{"formula": "BN", "sg": "Fmm2", "case": "O substituting for N, under +0.75% of biaxial strain in the (010) plane, 1 in 12", "xc": "DFT-LDA", "remark": "doubtful: it includes the strain energy of another functional's geometry", "energy of substitution [eV]": 0.85}
{"formula": "orthorhombic HfMo2Si6(001)", "sg": "C222, #21", "case": "slab thickness = 13.0 Å", "xc": "r²SCAN", "DOS near E_F (about ±0.2 eV) [states/eV per atom]": 0.359}
{"formula": "trigonal NaLiTa2O4", "sg": "P-3m1, #164", "case": "neutral Na-on-Ta antisite defect (Na_Ta), in-plane strain: -0.8% biaxial, plane: (0001), cell size: 32 atoms, μ_i = μ_i(pure element)", "xc": "GGA-PBE", "E_f [eV]": 2.78}
{"formula": "rhombohedral Li2TaNbO6", "sg": "R3, #146", "xc": "r²SCAN", "remark": "doubtful: it includes the strain energy of another functional's geometry", "mixing energy relative to LiNbO3 and LiTaO3 in the R3c structure [meV per atom]": 2.005}
{"formula": "rhombohedral Cu2ZrWO6", "sg": "R-3, #148", "xc": "GGA-PBEsol", "lowest optical phonon frequency at Γ (imaginary shown as negative) [cm-1]": 49.12}
{"formula": "InGaSb2", "sg": "P3m1", "xc": "GGA-PBEsol", "length of lattice vector a [Å]": 4.449, "lattice parameter c [Å]": 7.365, "density [g/cc]": 5.629, "⟨d_NN⟩ [Å]": 2.698, "avg. distance from In to its 4 NNs [Å]": 2.788}
{"formula": "Sr2PbAl3Ge3H3", "sg": "R3", "xc": "r²SCAN", "formation enthalpy [eV/atom]": -0.36}
{"formula": "tetragonal SrCa2F6", "sg": "I4/mmm, #139", "xc": "GGA-PBEsol", "bulk modulus [GPa]": 82}
{"formula": "AlAs", "case": "(110) film, about 8 Å thick", "xc": "rVV10", "ionization energy [eV]": 5.45}
{"formula": "trigonal ZrSnS4", "sg": "P3m1, #156", "case": "Sb-on-S substitution (Sb_S) (site 3 of 4), 2.78% Sb doping", "xc": "DFT-LDA", "remark": "doubtful: the moment doesn't fit the electron count, so bands are partly filled on this k-mesh", "total spin magnetic moment of the cell [Bohr magnetons]": 0.556, "maximum local spin moment [Bohr magnetons]": 0.274}
{"formula": "MgCdS2", "sg": "P3m1", "case": "(11-20) surface, 6.0 Å film", "xc": "r2SCAN+D4", "calculated electronic band gap [eV]": 3.06}
{"formula": "orthorhombic Ba2PtH6(110)", "sg": "Cmce, #64", "case": "slab thickness = 5.4 Å", "xc": "GGA-PBEsol", "ionization energy [eV]": 3.69}